DFT results

Fe$_{2}$Rh$_{3}$Cu [P4/mmm, No. 123] / DFT-r2SCAN / reflectance at a wavelength of 450 nm: 58 % / reflectance at a wavelength of 550 nm: 63 % / reflectance at a wavelength of 633 nm: 61 % / reflectance at a wavelength of 650 nm: 62 %
C$_{10}$H$_{8}$CdCl$_{4}$N$_{2}$ [P2$_{1}$/c, No. 14] / r2SCAN+rVV10 / ΔE$_{hull}$: 296 meV atom⁻¹ / energy of cohesion: 4.69 eV per atom / volumetric mass density: 2.20 g cm⁻³
SrTeO3·H2O [P21/c] / DFT-HSE06 / calculated band-gap energy: 5.21 eV
FeRu$_{2}$(CO)$_{6}$Cl$_{6}$·3H$_{2}$O [P$\bar{1}$, No. 2] / r2SCAN+U+rVV10 / C 2p orbital occupancy per atom: 2.0 / VBM-referenced center of mass of the occupied C 2p partial DOS: -6.88 eV / O 2p orbital occupancy per atom: 4.6 / VBM-referenced center of mass of the occupied O 2p partial DOS: -6.34 eV / Cl 3p orbital occupancy per atom: 5.5 / VBM-referenced center of mass of the occupied Cl 3p partial DOS: -2.56 eV
CaMg$_{14}$Cu [Amm2, No. 38] / DFT-r2SCAN / ρλ figure of merit along the worst transport axis: 20.6 ×10⁻¹⁶ Ω m²
Rb$_{3}$AsSe$_{4}$ [Pnma, No. 62] / r2SCAN+rVV10 / volume: 33.8 Å³/atom
LaCu$_{3}$S$_{3}$ [P$\bar{3}$1m, No. 162] / DFT-r2SCAN / conduction-band effective mass: 0.94 m_0
Y$_{5}$Cu$_{2}$Ga [I4/mcm, No. 140] / DFT-r2SCAN / Y 4d partial density of states at the Fermi level per eV per Y atom: 1.35 / Cu 3d partial density of states at the Fermi level per eV per Cu atom: 0.11 / Ga 4s partial density of states at the Fermi level per eV per Ga atom: 0.047 / Ga 4p partial density of states at the Fermi level per eV per Ga atom: 0.71